Calculations on a Fe substitutional on Si in sinoite (disilicon dinitride oxide) (charge 0, spin 2, about C1 symmetry, nucleus: Fe with 1 O at 1.77 Å and 3 N at 1.81 to 1.88 Å, part of the defect and with the most spin) with r2SCAN on HSE06 geometries yield a spin-up minus spin-down electron count in the atom's Voronoi cell of 3.333 electrons.
Calculations on an O atom (bonded to 4 In at 2.12 to 2.48 Å) in In2O3 in the amorphous phase (pristine structure from quench run 1) with HSE06 on r2SCAN geometries (remark: such values missed their lab check; a learned potential made the glass) yield a nuclear quadrupole coupling constant C_Q of ¹⁷O of 2.87 MHz.
With LAK on r2SCAN geometries, we obtain for an O atom (bonded to 4 In; 3.02 Å from the defect) at interstitial H (charge -1; as a hydroxyl; nearest metals In at 2.6 Å, Ga at 2.7 Å, In at 2.8 Å, In at 2.9 Å and In at 2.9 Å) in amorphous In-Ga-Zn-O (In:Ga:Zn = 2:2:1) (remark: such values missed their lab check; a learned potential made the glass; the structure isn't a minimum in HSE06; metals trap two of the electrons, and in HSE06 such forms are almost never as stable as charge +1; includes a lasting rearrangement of the glass) a nuclear quadrupole coupling constant C_Q of ¹⁷O of 1.80 MHz.
Calculations on the gas-phase reaction SeH(OSiMe3) → Se + SiMe3(OH) with transition-state theory on ωB97M-V//PBE0-D3(BJ) (remark: not checked against measurements; the products need a change of spin) yield a log10 of the high-pressure-limit unimolecular rate constant k∞ in s⁻¹ at 200 °C of -6.2, a log10 of the high-pressure-limit unimolecular rate constant k∞ in s⁻¹ at 300 °C of -2.8 and a log10 of the high-pressure-limit unimolecular rate constant k∞ in s⁻¹ at 400 °C of -0.5.
Calculations on molybdenum adatom on a free-standing trigonal-prismatic (2H) MoSe2 monolayer with r2SCAN+rVV10 + SOC (remark: the same atoms are lower as another defect; such values missed their lab check) yield a trap level Et − Ev (2-/1-) of 1.84 eV, a trap depth Ec − Et (2-/1-) of -0.38 eV and a vacuum-referenced (-1/-2) charge transition level of -3.64 eV.
With HSE06 on r2SCAN geometries, we obtain for a Zn atom (bonded to 3 O; to 4 O without the defect; 2.25 Å from the defect) at an O vacancy (charge 0; the missing O was bonded to 3 In; nearest metals In at 2.0 Å, Zn at 2.2 Å, In at 2.4 Å, In at 2.5 Å and In at 2.9 Å) in amorphous In-Ga-Zn oxide (In:Ga:Zn = 5:1:3) (remark: such values missed their lab check; a learned potential made the glass; the structure isn't a minimum in HSE06; it may ionize in a larger cell) a QCC C_Q for Zn-67 of -24.0 MHz.
With rev-vdW-DF2 on r2SCAN+rVV10 geometries, we obtain for single Sb atom on freestanding pristine monolayer 1T-PtS2 (remark: the same calculation in r2SCAN+rVV10 missed its lab check; may not be converged) an E_ads at the most favorable site, referenced to the isolated atom, positive for binding of 1.13 eV and an energy of the transition state for crossing the sheet, with the free atom as zero of 1.74 eV.
With r2SCAN on HSE06 geometries, we obtain for a defect pair of In on a lattice site and B on a lattice site in c-silicon (charge -1, spin 1/2, about C3v symmetry, nucleus: B with 3 Si at 2.04 Å and 1 In at 2.46 Å, part of the defect and with the most spin) a ¹¹B quadrupolar coupling constant CQ of 1.42 MHz and a spin-up minus spin-down electron count in the atom's Voronoi cell of 0.285 electrons.